First-principles data

r2SCAN+rVV10 gives tricarbonyl(1,3-cyclohexadiene)ruthenium adsorbed on TiN(111), with a full layer of O in the places of the next N, and H on one O in three (0.93 nm² cell) a minimum interatomic distance between O of the adsorbed molecule and H of the substrate surface of 2.27 angstrom and a total Bader charge of the adsorbed molecule of 0.03 e.
r2SCAN+rVV10 predicts that Mo(CO)6 adsorbed on a full inhibitor layer of bis(dimethylamino)dimethylsilane (bound by SiMe2(NMe2)2 + H* → SiC4H12N* + C2H7N; 1.8 per nm²), less one molecule per cell, on a-Al$_{2}$O$_{3}$ slab with 7.2 surface OH per nm² (1.11 nm² of surface per supercell) (remark: one patch of a glass that a learned potential made; the slab has a lower form) has a minimum interatomic distance between O of the adsorbed molecule and H of the substrate surface of 2.24 angstrom, a z(Mo, precursor) − z(top heavy atom, undisturbed layer) of 0.3 angstrom and a total Bader charge of the adsorbed molecule of -0.04 e.
r2SCAN+rVV10 gives tricarbonyl(1,3-cyclohexadiene)ruthenium adsorbed on Cu2O(100) with 5.6 bridging OH per nm² (a model of copper's native oxide) (1.43 nm² cell) a minimum interatomic distance between O of the adsorbed molecule and H of the substrate surface of 2.20 angstrom and a total Bader charge of the adsorbed molecule of -0.02 e.
r2SCAN+rVV10 gives H2O adsorbed on a full inhibitor layer of butylphosphonic acid (bound by BuPO3H2 + OH* → PC4H10O3* + H2O; 0.7 per nm²) on methylated a-SiO$_{2}$ (SiOCH model) with 2.8 Si-CH$_{3}$ and 1.4 OH per nm² (1.45 nm² of surface per supercell) (remark: one patch of a glass that a learned potential made; the slab may have a lower form) a minimum interatomic distance between O of the adsorbed molecule and H of the substrate surface of 1.61 angstrom, a minimum interatomic distance between H of the adsorbed molecule and O of the substrate surface of 2.15 angstrom and a total Bader charge of the adsorbed molecule of 0.03 e.
r2SCAN+rVV10 gives tricarbonyl(trimethylenemethane)ruthenium adsorbed on a-TiO$_{2}$ slab with 4.1 surface OH per nm² (1.46 nm² of surface per supercell) (remark: one patch of a glass that a learned potential made) a minimum interatomic distance between O of the adsorbed molecule and H of the substrate surface of 2.29 angstrom and a total Bader charge of the adsorbed molecule of 0.00 e.
r2SCAN+rVV10 gives methoxo(methyl)bis(methylcyclopentadienyl)hafnium adsorbed on a-HfO$_{2}$ slab with 6.7 surface OH per nm² (1.19 nm² of surface per supercell) (remark: one patch of a glass that a learned potential made) a minimum interatomic distance between O of the adsorbed molecule and H of the substrate surface of 1.69 angstrom, a maximum Hf-O bond elongation upon adsorption of 3 % and a total Bader charge of the adsorbed molecule of 0.03 e.
r2SCAN+rVV10 predicts that MoO2Br2 adsorbed on amorphous WO$_{3}$, OH coverage 4.1 nm⁻² (native WOx model) (1.46 nm² of surface per supercell) (remark: one patch of a glass that a learned potential made) has a minimum interatomic distance between O of the adsorbed molecule and H of the substrate surface of 1.87 angstrom and a total Bader charge of the adsorbed molecule of 0.04 e.
r2SCAN+rVV10 gives Mo(CO)6 adsorbed on AlN(0001), with NH2 on three in four of the top Al atoms and NH3 on the rest (1.00 nm² cell) (remark: the polar slab has an unscreened field) a minimum interatomic distance between O of the adsorbed molecule and H of the substrate surface of 2.59 angstrom and a total Bader charge of the adsorbed molecule of -0.03 e.
r2SCAN+rVV10 gives RuO4 adsorbed on a-Si$_{2}$N$_{2}$O surface with 1.7 NH$_{2}$ nm⁻², 3.4 OH nm⁻² and 3.4 NH nm⁻² (1.18 nm² of surface per supercell) (remark: an electron probably moves on adsorption; one patch of a glass that a learned potential made; the slab has a lower form) a minimum interatomic distance between O of the adsorbed molecule and H of the substrate surface of 2.24 angstrom and a total Bader charge of the adsorbed molecule of -0.09 e.
r2SCAN+rVV10 predicts that Mo(CO)6 adsorbed on amorphous Si3N4 with 4.3 F and 4.3 NH per nm² (1.16 nm² cell) (remark: one patch of a glass that a learned potential made; the slab has a lower form) has a minimum interatomic distance between O of the adsorbed molecule and H of the substrate surface of 2.29 angstrom and a total Bader charge of the adsorbed molecule of -0.01 e.
r2SCAN+rVV10 predicts that Mo(CO)6 adsorbed on amorphous InGaZnO4 with 6.9 OH per nm² (1.16 nm² cell) (remark: one patch of a glass that a learned potential made; the slab has a lower form) has a minimum interatomic distance between O of the adsorbed molecule and H of the substrate surface of 2.16 angstrom and a total Bader charge of the adsorbed molecule of -0.03 e.
r2SCAN+rVV10 gives tricarbonyl(trimethylenemethane)ruthenium adsorbed on a full inhibitor layer of aniline (bound by aniline + OH* → C6H6N* + H2O; 2.3 per nm²), less one molecule per cell, on hydroxylated monoclinic ZrO$_{2}$($\bar{1}$11) with 4.5 bridging OH nm⁻² (1.33 nm² of surface per supercell) a minimum interatomic distance between O of the adsorbed molecule and H of the substrate surface of 2.18 angstrom, a minimum interatomic distance between O of the adsorbed molecule and Zr of the substrate surface of 2.52 angstrom, a z(Ru, precursor) − z(top heavy atom, undisturbed layer) of 0.2 angstrom and a total Bader charge of the adsorbed molecule of -0.02 e.